Computed values

Calculations on WMo2HfTe8 (space group Pm, No. 6) with PBE+D3(BJ) yield an avg. NN distance at the Hf site (8 neighbors) of 2.893 Å.

Calculations on CaHfCd4Sb4 (space group P2/m, No. 10) with DFT-PBEsol yield an avg. NN distance at the Hf site (8 neighbors) of 3.011 Å.